BaSrAl8 (C2/m) by PBE -> lattice parameter along the a axis 6.342 Å, b-axis lattice constant 11.36 Å, length of lattice vector c 6.384 Å
In4GaAs5 (Imm2) by r2SCAN -> lattice parameter along the a axis 4.256 Å, b-axis lattice constant 21.30 Å, length of lattice vector c 6.019 Å, density ρ 5.500 g/cm^3, avg. NN distance rNN 2.569 Å, mean separation ⟨d⟩ between arsenic and its 4 closest neighbors 2.609 Å
TaNbWP3 (P3m1), point defect Pb_Ta, site fraction 1/4 by PBE -> lattice parameter along the a axis 3.328 Å, length of lattice vector c 10.05 Å, mean dopant–neighbour distance over the 6 closest atoms 2.720 Å, relative change in volume per atom 3.647 %
GaAlNP (R3m), point defect Mg_Ga, with 7.69% magnesium by r2SCAN -> lattice parameter along the a axis 3.447 Å, length of lattice vector c 17.62 Å, average distance from the impurity site to its closest neighbour 1.998 Å, relative change in volume per atom -0.174 %
Mg2Hg (Pnma), point defect Sn_Hg, site fraction 1/8 by PBEsol -> lattice parameter along the a axis 6.249 Å, b-axis lattice constant 4.572 Å, length of lattice vector c 8.853 Å, mean dopant–neighbour distance over the 10 closest atoms 3.052 Å, relative change in volume per atom 1.934 %
CuPt-ordered GaAlAs2, point defect Ge_Ga, site fraction 1/7 by r2SCAN -> lattice parameter along the a axis 4.021 Å, length of lattice vector c 19.77 Å, mean dopant–neighbour distance over the 4 closest atoms 2.505 Å, relative change in volume per atom 1.090 %
ZnSnN2 (P-6m2) by PBE -> lattice parameter along the a axis 3.675 Å, length of lattice vector c 4.543 Å
GeSi4 (Cm), point defect Sn_Ge (site 2 of 2), site fraction 1/6 by r2SCAN -> lattice parameter along the a axis 6.749 Å, b-axis lattice constant 3.897 Å, length of lattice vector c 16.07 Å, mean dopant–neighbour distance over the 4 closest atoms 2.534 Å, relative change in volume per atom 1.663 %
KF, film, in (110) orientation,, around 11 Å in thickness by PBEsol -> lattice parameter along the a axis 3.747 Å, b-axis lattice constant 5.299 Å, avg. NN distance rNN 2.573 Å, geometric thickness (center to center of the outermost atoms) 9.253 Å
zinc-blende GaAs (F-43m), point defect Sn_As, site fraction 1/16 by PBE -> lattice parameter along the a axis 5.798 Å, mean dopant–neighbour distance over the 4 closest atoms 2.600 Å, relative change in volume per atom 1.569 %
FeNiAl2 (Fm-3m) by PBE -> lattice parameter along the a axis 5.750 Å, density ρ 5.887 g/cm^3, avg. NN distance rNN 2.490 Å, mean separation ⟨d⟩ between nickel and its 8 closest neighbors 2.490 Å
AgFeAs (P4/nmm) by PBE -> lattice parameter along the a axis 3.908 Å, length of lattice vector c 6.119 Å, density ρ 8.479 g/cm^3, avg. NN distance rNN 2.450 Å, shortest interatomic distance d_min 2.352 Å
Hf2Zr2CN3 (R3m) by PBEsol -> lattice parameter along the a axis 3.222 Å, length of lattice vector c 31.53 Å
Ga3Al5N8 (Cm), point defect Zn_Ga (site 1 of 3), site fraction 1/6 by LDA -> lattice parameter along the a axis 20.95 Å, b-axis lattice constant 3.113 Å, length of lattice vector c 5.389 Å, mean dopant–neighbour distance over the 4 closest atoms 1.979 Å, relative change in volume per atom 0.285 %
LaMn2Ge2 (I4/mmm), point defect In_Ge, site fraction 1/10 by PBEsol -> lattice parameter along the a axis 4.029 Å, length of lattice vector c 11.01 Å, mean dopant–neighbour distance over the 4 closest atoms 2.580 Å, relative change in volume per atom 2.314 %
CsO3Cl (P21/m), point defect Se_Cl, with 25% selenium by r2SCAN -> lattice parameter along the a axis 5.232 Å, b-axis lattice constant 6.058 Å, length of lattice vector c 7.290 Å, mean dopant–neighbour distance over the 3 closest atoms 1.666 Å, relative change in volume per atom 1.254 %